Simulation summary

Crystal; Symmetry; System; Theory; Remark; Result
amorphous InGaZnO4 quenched at 3 K/ps; -; "O atom (bonded to 2 In and 1 Ga; to 1 In and 1 Ga without the defect; 2.91 Å from the defect) at an O vacancy holding two H (charge +2; as one H on metal and a hydroxyl; the missing O was bonded to 2 In, 1 Ga and 1 Zn; nearest metals Ga at 1.9 Å, Zn at 2.1 Å, In at 2.3 Å, In at 2.5 Å and Zn at 3.3 Å)"; DFT (r2SCAN); "not checked against measurements; a learned potential made the glass; without the cell's charged background, about 0.2 eV higher per unit of positive charge; with the core hole its sign may differ"; "initial-state O 1s binding-energy shift (relative to its element's mean in the defect-free film) 0.12 eV; initial-state O 1s binding-energy shift (relative to the same atom without the defect) 0.77 eV"
low quartz (silica); -; oxygen-site nitrogen adjacent to an interstitial fluorine atom, charge-state-specific ground-state geometry; hybrid DFT (HSE06); not checked against measurements; "relaxation volume (charge +1, Fermi level at the valence band top) 8.6 Å³; relaxation volume (charge +1, Fermi level at the conduction band bottom) 25.5 Å³"
wurtzite ZnO; P63mc; Fe on Zn's site, charge +1, 5 unpaired electrons; hybrid DFT (HSE06); -; "distance from Fe to O (the 4 nearest O) 1.90 Å; stretching force constant between Fe and O (the 4 nearest O) 10.1 eV/Å²"
*CH2N → *CH2 + *N over Ru(0001); -; -; rev-vdW-DF2; not checked against measurements; reaction energy (each species adsorbed separately) -0.39 eV
o-hafnium oxide; Pca21, #29; interstitial boron atom, most stable configuration on the diffusion path; DFT-PBEsol; "a rival form or path lies close; not checked against measurements"; "relaxation volume (charge +3, Fermi level at the valence band top) 7.9 Å³; relaxation volume (charge +3, Fermi level at the conduction band bottom) 13.4 Å³"
diamond cubic Si; Fd-3m; interstitial Ca, net spin 0 μB at charge +2 and 1 μB at charge +1; hybrid DFT (HSE06); such values missed their lab check; "relaxation energy (charge +2, from the geometry of charge +1) 0.02 eV; Huang Rhys factor (charge +2, from the geometry of charge +1) 0.73; effective phonon energy (charge +2, along the +2/+1 configuration coordinate) 31 meV; relaxation energy (charge +1, from the geometry of charge +2) 0.02 eV; Huang Rhys factor (charge +1, from the geometry of charge +2) 0.66; effective phonon energy (charge +1, along the +2/+1 configuration coordinate) 29 meV"
Mo(110) with adsorbed Mo(CO)(NO); -; -; r²SCAN+rVV10//rev-vdW-DF2; the same calculation in rev-vdW-DF2 missed its lab check; formation energy (against Mo(s), CH4(g), H2O(g), NH3(g) and H2(g)) 1.91 eV